ordinary oxygen site in the vicinity of the interface of amorphous SiO2 on amorphous InGaZnO4, 3.0 Å into the amorphous SiO2 from interface 2, total charge +1, reaction: O-H → H on another O, sought towards the channel's middle | HISS + transition-state theory with a kT/h prefactor (remark: one path at one site in one model; not checked against measurements) | log10 of the ZPE-corrected reverse rate constant in s⁻¹ at 125 °C: 9.8 | log10 of the ZPE-corrected reverse rate constant in s⁻¹ at 400 °C: 11.3
V_O near the a-Al2O3/a-InGa3Zn2O8 interface, 5.1 Å into the amorphous Al2O3 from interface 2, total charge 0, reaction: the O vacancy + H2 → 2 H on its cations | HISS + transition-state theory with a kT/h prefactor (remark: one path at one site in one model; not checked against measurements) | log10 of the ZPE-corrected reverse rate constant in s⁻¹ at 125 °C: -12.3 | log10 of the ZPE-corrected reverse rate constant in s⁻¹ at 400 °C: -1.8
Si dangling bond bonded to two O atoms and one Si atom near the interface between SiO2 and Si(110), 1.4 Å into the amorphous SiO2 from interface 1, total charge 0, reaction: Si• + H2O → Si-OH + H | HISS + transition-state theory with a kT/h prefactor (remark: one path at one site in one model; the released atom ends up bonded, not free; an end point may not be fully relaxed; more than one step, with one saddle converged; not checked against measurements) | log10 of the ZPE-corrected reverse rate constant in s⁻¹ at 125 °C: -1.2 | log10 of the ZPE-corrected reverse rate constant in s⁻¹ at 400 °C: 4.8
V_O near the a-Al2O3/a-InGaZn4O7 interface, 2.1 Å into the amorphous Al2O3 from interface 2, total charge +2, reaction: H in the O vacancy + H on a nearby anion → the vacancy + H2 | r²SCAN + transition-state theory with a kT/h prefactor (remark: one path at one site in one model; the products have a lower arrangement; not checked against measurements) | log10 of the ZPE-corrected reverse rate constant in s⁻¹ at 125 °C: 10.1 | log10 of the ZPE-corrected reverse rate constant in s⁻¹ at 400 °C: 11.5
V_O near the a-HfO2/a-InGaZnO4 interface, 2.4 Å into the amorphous InGaZnO4 from interface 1, total charge +1, reaction: H in the O vacancy → the vacancy + H on a nearby anion | HISS + transition-state theory with a kT/h prefactor (remark: one path at one site in one model; the products have a lower arrangement; not checked against measurements) | log10 of the ZPE-corrected reverse rate constant in s⁻¹ at 125 °C: 7.7 | log10 of the ZPE-corrected reverse rate constant in s⁻¹ at 400 °C: 10.1
V_O near an interface of HfO2/SiO2/Si(001), 2.6 Å into the amorphous SiO2 from interface 1, the upper (001) face of Si against SiO2, total charge 0, reaction: among the atoms of Si-Si + HF, a step that breaks F-H and forms Hf-O, O-Hf, Si-H and Si-F | r²SCAN + transition-state theory with a kT/h prefactor (remark: one path at one site in one model; a more direct path may be much lower; not checked against measurements) | log10 of the ZPE-corrected reverse rate constant in s⁻¹ at 125 °C: -41.9 | log10 of the ZPE-corrected reverse rate constant in s⁻¹ at 400 °C: -19.2
N vacancy near the Si3N4/GaN interface, polar faces of GaN, 3.4 Å into the amorphous Si3N4 from interface 1, the Ga face, (0001), of GaN against Si3N4, total charge +2, reaction: H in the N vacancy → the vacancy + H on a nearby anion | r²SCAN + transition-state theory with a kT/h prefactor (remark: one path at one site in one model; not checked against measurements) | log10 of the ZPE-corrected reverse rate constant in s⁻¹ at 125 °C: -7.2 | log10 of the ZPE-corrected reverse rate constant in s⁻¹ at 400 °C: 1.3
V_O near the a-HfO2/a-InGaZn4O7 interface, 6.7 Å into the amorphous InGaZn4O7 from interface 1, total charge +1, reaction: H in the O vacancy → the vacancy + H on a nearby anion | HSE06 + transition-state theory with a kT/h prefactor (remark: one path at one site in one model; the products have a lower arrangement; not checked against measurements) | log10 of the ZPE-corrected reverse rate constant in s⁻¹ at 125 °C: 7.9 | log10 of the ZPE-corrected reverse rate constant in s⁻¹ at 400 °C: 10.2
an O vacancy near the interface of SiO2 on 4H-SiC(11-20), 0.0 Å into the amorphous SiO2 from interface 1, total charge 0, reaction: Si-Si + H2O → Si-OH + H-Si | HISS + transition-state theory with a kT/h prefactor (remark: one path at one site in one model; an end point may not be fully relaxed; may include a change elsewhere in the stack; not checked against measurements) | log10 of the ZPE-corrected reverse rate constant in s⁻¹ at 125 °C: -8.9 | log10 of the ZPE-corrected reverse rate constant in s⁻¹ at 400 °C: 0.2
SiO2/Si0.75Ge0.25(110) interface with the Si0.75Ge0.25 strained to Si, Si dangling bond (backed by three Si, a centre of the Pb family) near the interface, 0.9 Å into the Si0.75Ge0.25 from interface 1, total charge 0, reaction: Si• + H2 → Si-H + H | r²SCAN + transition-state theory with a kT/h prefactor (remark: one path at one site in one model; the released atom ends up bonded, not free; the products have a lower arrangement; the same calculation in HSE06 missed its lab check) | log10 of the ZPE-corrected reverse rate constant in s⁻¹ at 125 °C: 6.6 | log10 of the ZPE-corrected reverse rate constant in s⁻¹ at 400 °C: 9.4
V_O near the a-Al2O3/a-In3GaZn2O8 interface, 2.2 Å into the amorphous Al2O3 from interface 1, total charge +1, reaction: H in the O vacancy → the vacancy + H on a nearby anion | HISS + transition-state theory with a kT/h prefactor (remark: one path at one site in one model; an end point may not be fully relaxed; more than one step, with one saddle converged; the products have a lower arrangement; not checked against measurements) | log10 of the ZPE-corrected reverse rate constant in s⁻¹ at 125 °C: -19.8 | log10 of the ZPE-corrected reverse rate constant in s⁻¹ at 400 °C: -6.2
a Si dangling bond (backed by three Si) near the interface of Al2O3 on Si(001), 0.9 Å into the Si from interface 1, the upper (001) face of Si against Al2O3, total charge 0, reaction: Si• + HF → Si-F + H | r²SCAN+rVV10 + transition-state theory with a kT/h prefactor (remark: one path at one site in one model; the released atom ends up bonded, not free; more than one step, with one saddle converged; not checked against measurements) | log10 of the ZPE-corrected reverse rate constant in s⁻¹ at 125 °C: 8.8 | log10 of the ZPE-corrected reverse rate constant in s⁻¹ at 400 °C: 10.7